Computed values

## TeMoO6 in P4/mmm
MACE-MPA-0 (machine-learned potential) results
bulk modulus: 165 GPa

## InN in F-43m, at a pressure of 3 GPa
PET-OMat-S (machine-learned potential) results
bulk modulus: 133 GPa
experiment: InN (wurtzite, P63mc) at ambient pressure: bulk modulus = 125 GPa (X-ray diffraction)

## Au2AgPd in P-6m2
SevenNet-l3i5 (machine-learned potential) results
bulk modulus: 145 GPa

## CdI2-type ZrSe2, at the lattice parameters of SnSe2
PBE+D3(BJ) results
bulk modulus: 29 GPa

## ZnGeN2 in R3m
PBEsol results
bulk modulus: 163 GPa

## HgCd3S3Se in P3m1
Stillinger-Weber (force field) results
bulk modulus: 61 GPa

## GaB2As3 in P3m1, on the lattice of AlB2As3
PBEsol results
bulk modulus: 100 GPa

## Sr3HfMoO7 in I4mm
MACE-MPA-0 (machine-learned potential) results
bulk modulus: 129 GPa

## Mg3Zn4O7 in Imm2
rigid-ion Morse (force field) results
bulk modulus: 138 GPa

## CuO in P63mc
PBEsol results
bulk modulus: 150 GPa

## FeAlO3 in R32
PET-OMat-S (machine-learned potential) results
bulk modulus: 209 GPa

## Zn4SSe2Te in Aem2
Stillinger-Weber (force field) results
bulk modulus: 76 GPa

## LiPTeO6 in Imma
PBEsol results
bulk modulus: 148 GPa

## La2AlNiO6 in P4/mmm
MACE-MPA-0 (machine-learned potential) results
bulk modulus: 183 GPa

## SrCuOSe in Cmcm
PBEsol results
bulk modulus: 51 GPa

## NaCl-type ZrB in Fm-3m, at the lattice parameters of ZrC
PET-OMat-S (machine-learned potential) results
bulk modulus: 232 GPa